Calculated properties

BeO$_3$Sr$_2$ in C2/m, no. 12 was studied in r²SCAN, where its magnetic moment equals 0.0 μB per atom.
CdLiNaO$_2$ in P3m1, no. 156 was studied in r²SCAN, where its magnetic moment equals 0.0 μB per atom.